Simulation summary

(100) tetragonal Cs2ZnSnTe4 surface [I-42m], 13.5 Å thick layer / DFT-PBEsol / surface energy 0.18 J/m²
(001) monoclinic CaBi2O4 surface [C2/m], 12.2 Å thick layer / MACE-MPA-0+D3(BJ) (machine-learned potential) / surface energy 0.43 J/m²
(001) monoclinic PtSeTe surface [P21/m], 13.6 Å thick layer / DFT (LDA) (remark: doubtful: it includes the strain energy of another functional's geometry) / surface energy 0.99 J/m²
(11-20) trigonal WMoSi2C4 surface [P3m1], 4.6 Å thick layer / MACE-MPA-0 (machine-learned potential) / surface energy 2.22 J/m²
Pt4PdZn5 [P4/mmm], (110) surface, 6.0 Å film / DFT (LDA) (remark: doubtful: it includes the strain energy of another functional's geometry) / surface energy 2.08 J/m²
Ta4SiSe8 [F-43m], (001) surface, 10.3 Å film / rVV10 (remark: doubtful: it includes the strain energy of another functional's geometry) / surface energy 0.47 J/m²
(100) tetragonal BaNi2SnSb surface [P4/nmm], 9.0 Å thick layer / BEEF-vdW (remark: doubtful: it includes the strain energy of another functional's geometry) / surface energy 0.72 J/m²
(11-20) rhombohedral Ga3AlP3Sb surface [R3m], 9.9 Å thick layer / MACE-MPA-0 (machine-learned potential) / surface energy 0.57 J/m²
(100) tetragonal UCuPO surface [P4/nmm], 7.4 Å thick layer / DFT-r2SCAN (remark: doubtful: it includes the strain energy of another functional's geometry) / surface energy 1.17 J/m²
(110) tetragonal Pt8Ga surface [I4/mmm], 11.7 Å thick layer / r²SCAN+SOC (remark: doubtful: it includes the strain energy of another functional's geometry) / surface energy 1.99 J/m²
(001) cubic SrIrSi surface [P213], 6.4 Å thick layer / DFT-HSE06 (remark: doubtful: it includes the strain energy of another functional's geometry) / surface energy 1.13 J/m²
(11-20) hexagonal ScInAl surface [P-6m2], 11.6 Å thick layer / DFT-PBEsol / surface energy 1.02 J/m²